Computed values

S substituting for Al at the metastable form of the coincidence interface of Al-terminated θ-CuAl2(001) with N-terminated WC-type TaN(0001), substituting for Al 2.2 Å from the interface plane, one solute atom per 1.08 nm², matched at 3:15 surface cells, rotated by 15°, TaN strained by 0.1% and -3.7% | r2SCAN meta-GGA (remark: not checked against measurements; an idealized interface, with no sites tried inside the TaN; the clean interface may be only metastable; a lower structure may exist) | ΔE_seg from a substitutional site in bulk CuAl₂ (negative = attractive): -1.00 eV
Mn substituting Al at the metastable Σ5 (310)[001] symmetrical tilt grain boundary of θ-CuAl₂, substituting for Al 1.1 Å from the boundary plane, one solute atom per 0.91 nm² | r2SCAN meta-GGA (remark: not checked against measurements) | ΔE_seg from a substitutional site in bulk CuAl₂ (negative = attractive): -0.30 eV
Si substituting for Cu at the coincidence interface of Al-terminated θ-CuAl2(001) with O-terminated α-quartz SiO2(0001), one solute atom per 1.08 nm², matched at 3:5 surface cells, rotated by 15°, SiO2 strained by 3.5% and -0.4% | r2SCAN meta-GGA (remark: not checked against measurements; an idealized interface, with no sites tried inside the SiO2; the partner has distorted) | ΔE_seg for the lowest-energy segregation site, bulk CuAl₂ substitutional reference (negative = attractive): -0.22 eV